Simulation summary

Calculations on Hf3Ta2AlC2 (Cm) with PBEsol yield a unit-cell parameter a of 5.449 Å, a unit-cell edge length b of 3.144 Å, a unit-cell edge length c of 14.75 Å, a mass density of 12.46 g/cm3, a mean nearest-neighbor separation of 2.399 Å and an average distance from Al to its 12 nearest neighbors of 3.030 Å.
With vdW-DF-cx, we obtain for the (10-10) surface plane of BaIrGa2 (P6_3/mmc) (11.1 Å thin film) (remark: doubtful: it includes the strain energy of another functional's geometry) a surface energy of 1.2 J m-2.
With rVV10, we obtain for PdBr3 (C2/m) a heat of formation of -0.5 eV atom⁻¹.
With r²SCAN, we obtain for a Mg_Sc center in ScCu5 (F-43m) (12.5% Mg-doped) a unit-cell parameter a of 6.812 Å, a ⟨d⟩ from the doped site to its 16 NNs of 2.847 Å and a lattice volume change on a per-atom basis of -0.102 %.
With optB86b-vdW, we obtain for a Hg_Al center (site 1 of 5) in titanium trialuminide (I4/mmm) (4.17% Hg-doped) a DOS within ~0.4 eV of EF of 0.429 states/eV per atom.
With r²SCAN, we obtain for the (100) surface of Ba2Cu2O3 (C2/m) (6.5 Å film) an electron affinity (EA) of 1.4 eV.
With PBEsol, we obtain for SrMg4Ge3 (P4/mmm) an atomic volume of 22 Å3/atom.
Calculations on CaY2HfAs4 (P2/m) with HSEsol yield a DOS within ~0.4 eV of EF of 0.101 states/eV per atom.
Calculations on the (10-10) surface plane of PtAu (P6_3/mmc) (14.5 Å thin film) with HSE06 (remark: doubtful: it includes the strain energy of another functional's geometry) yield a surface energy of 1.1 J m-2.
With r2SCAN+SOC, we obtain for the (001) surface plane of Pd8InGa2 (Immm) (18.2 Å thin film) a WF of 4.8 eV.
With r2SCAN+SOC, we obtain for a V_Pt^× center (next to 3 Se and 3 Te) in PtSeTe (P-3m1) (36-atom supercell) a DOS within ~0.4 eV of EF of 0.332 states/eV per atom.
With r2SCAN+D4, we obtain for S substituting for P (site 3 of 7) in In4GaAl2P7 (Imm2) (1 in 14) a substitution energy E_sub of 0.4 eV.
With rMS-RPBEl, we obtain for Si4GeSn3 (P3m1) a DOS within ~0.4 eV of EF of 0.032 states/eV per atom.
Calculations on the (0001) surface of Ni6ZnGa8 (R-3) (9.7 Å film) with r²SCAN yield a calculated band gap of 0.0 eV.
Calculations on Fr2N2Br (C2/m) with PBEsol yield a DOS within ~0.2 eV of EF of 0.595 states/eV per atom.
With GAM, we obtain for a Sb_Se center in K2PbSSe (P-1) (sublattice concentration 1/6) a total spin magnetic moment of the cell of 1 μ_B and a maximum local spin moment of 0.210 μ_B.
With HSE06, we obtain for the (11-20) surface plane of HgZn4S3Te2 (R3m) (4.1 Å thin film) a calculated band gap of 3.1 eV.
Calculations on a V_N^× center in MgY3N (Pm-3m) (40-atom supercell) with HSE06 yield a DOS within ~0.4 eV of EF of 0.670 states/eV per atom.
Calculations on a C_N center in Np2NSb (R-3m) (14.3% C-doped) with PBEsol+SOC yield a DOS within ~0.4 eV of EF of 2.156 states/eV per atom, a total spin magnetic moment of the cell of 42.04 μ_B, a maximum local spin moment of 2.877 μ_B and a magnitude of the largest atomic orbital magnetic moment of 2.388 μ_B.
Calculations on PtAg3 (P-6m2) with LDA yield a DOS within ~0.4 eV of EF of 0.354 states/eV per atom.
Calculations on a Cd_Lu center in Sr2LuBiO6 (C2/m) (sublattice concentration 1/4) with r2SCAN+rVV10 yield a total spin magnetic moment of the cell of 0.978 μ_B and a maximum local spin moment of 0.111 μ_B.
With r2SCAN+rVV10, we obtain for an Ag_Pb center (5-fold site) in Pb3CdS4 (Imm2) (sublattice concentration 1/9) a substitution energy E_sub of 1.6 eV.
Calculations on Zr4CS (P2/m) with SevenNet-l3i5 (machine-learned potential) yield a Voigt–Reuss–Hill shear modulus of 47.18 GPa, a Hill-averaged Young's modulus of 125.7 GPa, a ν (Hill average) of 0.332, an aggregate compressional wave velocity VP of 5.599 km s⁻¹, a polycrystalline shear wave velocity of 2.809 km s⁻¹ and a Debye temperature (elastic) of 351.9 K.
With rVV10, we obtain for the (100) surface plane of BaIrCu (C2/m) (10.6 Å thin film) a DOS within ~0.2 eV of EF of 0.574 states/eV per atom.